First-principles data

Crystal & Symmetry & Case & Functional & Remark & Result \\
\hline
MgZnSnGeO6 & R3 & Cd substituting for Zn, 1 in 4 & r2SCAN+rVV10 & - & computed largest gap near E_F 3.025 eV; computed gap between the highest occupied and lowest unoccupied levels 3.025 eV \\
monoclinic CoRuSi4(110) & C2/m & 3.6 Å film & DFT (PBEsol) & - & surface energy γ 2.0 J/m2 \\
monoclinic Ga2SSb2Se4Te & Pm & - & DFT (LDA) & - & computed band gap E_g 0.0 eV \\
tetragonal Cl3HRb4(110) & P4/mmm & 16.1 Å film & DFT (PBEsol) & - & surface energy γ 0.1 J/m2 \\
Mn2Al2PbGe & P4mm & - & LAK & doubtful: it includes the strain energy of another functional's geometry & heat of formation 0.3 eV/atom \\
orthorhombic HfN3NbZr & Imm2 & - & PET-OMat-S (machine-learned potential) & - & heat of formation -1.5 eV/atom \\
orthorhombic AuTaZr2 & Ama2 & - & DFT (PBEsol) & - & ρ 12.16 g/cm3; mean nearest-neighbor separation 2.738 angstrom; lattice parameter along the a axis 5.339 angstrom; unit cell dimension b 7.585 angstrom; c-axis length 7.555 angstrom; mean interatomic distance between zirconium and its 14 nearest neighbouring atoms 3.112 angstrom \\
trigonal AuInTe2 & P3m1 & - & DFT (PBE) & - & volume per atom 35 Å^3/atom \\